First-principles data

With SevenNet-0 (machine-learned potential), we obtain for ordered In0.6Al0.4P0.2As0.8 (space group R3m) a compression modulus of 51 GPa.
With DFT-PBEsol, we obtain for a neutral hydrogen interstitial defect in WGe2 (space group I4/mmm) (27 atoms per supercell) a largest host-atom relaxation distance of 0.172 Å.
With DFT-PBEsol, we obtain for chlorine at the oxygen position (site 3 of 3) in a sheet of SbAsO4 (sublattice concentration 1/16) a calculated largest energy gap near the Fermi level of 1.548 eV and a calculated gap between the highest occupied and lowest unoccupied levels of 0.466 eV.
With HSE06@PBE, we obtain for a 2D sheet of ordered In0.5Ga0.5S0.5Se0.5 (space group R3m) (3 monolayers) a conduction band minimum below the vacuum level of 4.47 eV.
With DFT (LDA), we obtain for HfZrO4 (space group Pc) a lattice parameter a of 5.069 Å, a b lattice parameter of 5.163 Å and a lattice parameter c of 5.224 Å.
With MACE-MPA-0+D3(BJ) (machine-learned potential), we obtain for TiSiN2O (space group Cc) (remark: doubtful: it relaxed to a cell whose proportions differ from the given one's by over 8%) an arithmetic mean of the Voigt and Reuss shear moduli of 51.21 GPa, a Hill-averaged Young's modulus of 132.3 GPa, a highest Gamma-point phonon wavenumber of the calculated cell of 928.5 cm-1, a ν (Hill average) of 0.292, a vL (polycrystal) of 7.650 km/s and a S-wave velocity of the polycrystalline material of 4.148 km/s.
Calculations on PdSeS (space group Pca21) with rev-vdW-DF2 yield a compression modulus of 46 GPa.
With PBE+D3(BJ), we obtain for ordered SnS1.5Se0.5 (space group Pm) a V/N of 23.4 Å3/atom.
With DFT-PBEsol, we obtain for the (110) surface of SrHf5 (space group P2/m) (8.3 Å film) a mean density of states in a window of roughly ±0.2 eV centred on EF of 1.372 states/eV per atom.
Calculations on InAlO3 (space group R3c) with DFT (r2SCAN) yield a CBM effective mass of 0.31 m_0.
Calculations on neutral antisite aluminum on the phosphorus sublattice in ordered AlP0.25As0.75 (space group Pmm2) (32-atom supercell at -2.4% (001) epitaxial strain) with DFT (r2SCAN) yield a maximum local spin moment of 0.008 μ_B.
Calculations on wurtzite ZnSe with DFT (LDA) yield a calculated Eg^dir of 1.147 eV. Experimentally, it has a band gap of 2.8 eV (wurtzite).
With mBJ, we obtain for a neutral hydrogen interstitial defect in C (space group Fmmm) (48 atoms per supercell) a calculated gap between the highest occupied and lowest unoccupied levels of 0.000 eV.
Calculations on a (11-20) slab of beta-CuCl (slab thickness = 5.7 Å) with DFT-PBE yield a conduction band minimum below the vacuum level of 3.38 eV.
Calculations on nickel at the lithium position (6-fold site) in Li3N (space group P6/mmm) (sublattice concentration 1/24) with PET-OMat-S (machine-learned potential) yield a substitution energy of 1.44 eV.
Calculations on ordered InAs0.6Sb0.4 (space group Cm) with SevenNet-l3i5 (machine-learned potential) yield a formation energy per atom of -0.18 eV/atom.
Calculations on a 2D sheet of CdCl2 (space group R-3m) (2 monolayers) with DFT-PBE yield a conduction band minimum below the vacuum level of 4.25 eV.
Calculations on a (010) slab of CuGaSeTe (space group Cc) (slab thickness = 4.2 Å) with RPBE yield a conduction band minimum below the vacuum level of 3.39 eV.
Calculations on GeSi2C2Sn (space group I-4m2) with DFT-PBE yield a mean density of states in a window of roughly ±0.4 eV centred on EF of 0.144 states/eV per atom.
With DFT (r2SCAN), we obtain for neutral antisite arsenic on the silicon sublattice in Cs2SiAs2 (space group Ibam) (30 atoms per supercell) a net spin magnetisation per cell of 1 μ_B and a maximum local spin moment of 0.090 μ_B.
With r²SCAN+rVV10+SOC, we obtain for Ag2CuSn (space group Pmm2) a mean density of states in a window of roughly ±0.4 eV centred on EF of 0.256 states/eV per atom.
Calculations on neutral antisite gallium on the indium sublattice in CuAu-ordered In0.5Ga0.5Sb (space group P-4m2) (32-atom supercell, elemental reference states) with DFT-PBE (remark: doubtful: it includes the strain energy of another functional's geometry) yield an energy of formation of -0.41 eV.
With DFT-PBEsol, we obtain for ordered AlIn0.5Ga0.5O3 (space group R3) a highest Gamma-point phonon wavenumber of the calculated cell of 689.7 cm-1 and an excess enthalpy over a mechanical mixture of R3 In3GaO6 and R3 Al3GaO6 of 29.92 meV per atom.
Calculations on a neutral oxygen interstitial defect in Na2Be3S4 (space group P-6m2) (27 atoms per supercell) with HSE06@PBE yield a calculated largest energy gap near the Fermi level of 3.706 eV and a calculated gap between the highest occupied and lowest unoccupied levels of 3.706 eV.